| Formula | Symmetry | Theory | Result |
|---|---|---|---|
| Pd₅Ag₄Zn | P4/mmm | r2SCAN | average interband ε₂ between 800 and 2500 nm 16 |
| Ba₃SrPd | Pm3̄m | r2SCAN | Ba 5d partial density of states at the Fermi level per eV per Ba atom 0.72; Sr 4d partial density of states at the Fermi level per eV per Sr atom 0.81; Pd 4d partial density of states at the Fermi level per eV per Pd atom 0.035 |
| RbHgF | P4/nmm | r2SCAN+rVV10 | hole effective mass in the ab plane 0.92 m_e; hole mass parallel to the c-axis 1.2 m_e |
| RbIn2MoF8 | C2/m | HSE06 | computed band gap Eg 2.36 eV |
| Rh₃IrZn₂ | P4/mmm | r2SCAN | 4d-projected electron count per Rh site in the occupied bands 8.5; Rh 4d-band center vs. EF (occupied states) -2.63 eV; 5d-projected electron count per Ir site in the occupied bands 7.8; Ir 5d-band center vs. EF (occupied states) -3.74 eV; 3d-projected electron count per Zn site in the occupied bands 10; Zn 3d-band center vs. EF (occupied states) -7.15 eV |
| Sr₈As₅Cl | I4̄ | r2SCAN+rVV10 | heat of formation -1.56 eV atom⁻¹ |
| V₂IrPt₅ | Amm2 | r2SCAN | g(EF) 0.98 per eV per atom |
| Ca3AlO | Pm-3m | r2SCAN | magnetic moment 0.10 Bohr magnetons per atom |